DFT results

With transition-state theory with Eckart tunneling on ωB97M-V//ωB97X-D3(BJ), we obtain for oxygen atom transfer between Co(CH2CHCH2)(CO)2 and N2O to give CoO(CH2CHCH2)(CO)2 and N2 in the gas phase (remark: this method missed its lab check on rates; needs a change of spin, so may be far slower; another path, which needs no crossing of spins, may set the rate; a far lower saddle may exist) a log_10 P_rxn per collision (triplet PES, T = 100 °C, high-pressure limit) of -15.8, a log_10 P_rxn per collision (triplet PES, T = 200 °C, high-pressure limit) of -13.2, a log_10 P_rxn per collision (triplet PES, T = 300 °C, high-pressure limit) of -11.4 and a log_10 P_rxn per collision (triplet PES, T = 400 °C, high-pressure limit) of -10.1.

Calculations on the homogeneous gas reaction in which Mo(CH2CHCHCH2)2 oxidatively adds NH3 to afford MoH(CH2CHCHCH2)2(NH2) with transition-state theory with Eckart tunneling on ωB97M-V//ωB97X-D3(BJ) (remark: this method missed its lab check on rates; needs a change of spin, so may be far slower; another path, which needs no crossing of spins, may set the rate; may be far slower at low pressure) yield a log₁₀ reaction probability per collision (100 °C, singlet surface, high-pressure limit) of -8.7, a log₁₀ reaction probability per collision (200 °C, singlet surface, high-pressure limit) of -8.2, a log₁₀ reaction probability per collision (300 °C, singlet surface, high-pressure limit) of -7.8 and a log₁₀ reaction probability per collision (400 °C, singlet surface, high-pressure limit) of -7.5.

Calculations on the gas-phase protolysis MoO2I2 + (CH3)2NNH2 → MoO2(CH3N(CH3)NH)I + HI with transition-state theory with Eckart tunneling on ωB97M-V//ωB97X-D3(BJ) (remark: this method missed its lab check on rates) yield a log10 of the per-collision reaction probability at 100 °C in the high-pressure limit of -7.4, a log10 of the per-collision reaction probability at 200 °C in the high-pressure limit of -7.3, a log10 of the per-collision reaction probability at 300 °C in the high-pressure limit of -7.2 and a log10 of the per-collision reaction probability at 400 °C in the high-pressure limit of -7.1.

Calculations on the homogeneous gas-phase protolytic reaction between Al(C2H5)(OH)2 and H2O producing Al(OH)3 and C2H6 with transition-state theory with Eckart tunneling on ωB97M-V//ωB97X-D3(BJ) (remark: this method missed its lab check on rates) yield a log10 of the per-collision reaction probability at 100 °C in the high-pressure limit of -4.2, a log10 of the per-collision reaction probability at 200 °C in the high-pressure limit of -4.2, a log10 of the per-collision reaction probability at 300 °C in the high-pressure limit of -4.2 and a log10 of the per-collision reaction probability at 400 °C in the high-pressure limit of -4.1.

Calculations on the gas-phase ligand exchange Ir(Me-amd)(CO)2 + AlCl3 → IrCl(CO)2 + Al(Me-amd)Cl2 (Me-amd: N,N'-dimethylacetamidinate) with transition-state theory with Eckart tunneling on ωB97M-V//ωB97X-D3(BJ) (remark: not checked against measurements; in ωB97M-V at 300 °C it's limited by collisions, so only an upper bound; overstated, as the saddle lies below the reactants; the pair may be trapped as a complex) yield a log10 of the per-collision reaction probability at 100 °C in the high-pressure limit of -0.1, a log10 of the per-collision reaction probability at 200 °C in the high-pressure limit of -0.1, a log10 of the per-collision reaction probability at 300 °C in the high-pressure limit of -0.1 and a log10 of the per-collision reaction probability at 400 °C in the high-pressure limit of -0.1.

With transition-state theory with Eckart tunneling on ωB97M-V//ωB97X-D3(BJ), we obtain for the gas-phase abstraction Sc(Me-amd)3 + H → Sc(CH3NC(CH3)NCH2)(Me-amd)2 + H2 (Me-amd: N,N'-dimethylacetamidinate) (remark: not checked against measurements) a log10 of the per-collision reaction probability at 100 °C in the high-pressure limit of -3.3, a log10 of the per-collision reaction probability at 200 °C in the high-pressure limit of -3.0, a log10 of the per-collision reaction probability at 300 °C in the high-pressure limit of -2.8 and a log10 of the per-collision reaction probability at 400 °C in the high-pressure limit of -2.7.

Calculations on the gas-phase abstraction Nb((CH3)3CN)(N(CH3)2)3 + OH → Nb(CH3C(CH2)(CH3)N)(N(CH3)2)3 + H2O with transition-state theory with Eckart tunneling on ωB97M-V//ωB97X-D3(BJ) (remark: not checked against measurements; overstated, as the saddle lies below the reactants; the pair may be trapped as a complex) yield a log10 of the per-collision reaction probability at 100 °C in the high-pressure limit of -3.1, a log10 of the per-collision reaction probability at 200 °C in the high-pressure limit of -3.3, a log10 of the per-collision reaction probability at 300 °C in the high-pressure limit of -3.4 and a log10 of the per-collision reaction probability at 400 °C in the high-pressure limit of -3.5.

With transition-state theory with Eckart tunneling on ωB97M-V//ωB97X-D3(BJ), we obtain for the gas-phase ligand-exchange reaction TiI4 + In(CH3)3 → Ti(CH3)I3 + In(CH3)2I (remark: not checked against measurements; part of the path wasn't followed, so the barrier may be higher) a log10 of the per-collision reaction probability at 100 °C in the high-pressure limit of -7.5, a log10 of the per-collision reaction probability at 200 °C in the high-pressure limit of -7.2, a log10 of the per-collision reaction probability at 300 °C in the high-pressure limit of -6.9 and a log10 of the per-collision reaction probability at 400 °C in the high-pressure limit of -6.7.

Calculations on the vapor-phase protolysis SnCl2 + CH3C(O)OH -> Sn(CH3C(O)O)Cl + HCl with transition-state theory with Eckart tunneling on ωB97M-V//ωB97X-D3(BJ) (remark: this method missed its lab check on rates) yield a log10 of the per-collision reaction probability at 100 °C in the high-pressure limit of -5.1, a log10 of the per-collision reaction probability at 200 °C in the high-pressure limit of -5.2, a log10 of the per-collision reaction probability at 300 °C in the high-pressure limit of -5.2 and a log10 of the per-collision reaction probability at 400 °C in the high-pressure limit of -5.2.

Calculations on the homogeneous gas-phase protolytic reaction between MoI4 and CH3OH producing Mo(CH3O)I3 and HI with transition-state theory with Eckart tunneling on ωB97M-V//ωB97X-D3(BJ) (remark: this method missed its lab check on rates) yield a log10 of the per-collision reaction probability at 100 °C in the high-pressure limit of -7.9, a log10 of the per-collision reaction probability at 200 °C in the high-pressure limit of -7.2, a log10 of the per-collision reaction probability at 300 °C in the high-pressure limit of -6.7 and a log10 of the per-collision reaction probability at 400 °C in the high-pressure limit of -6.3.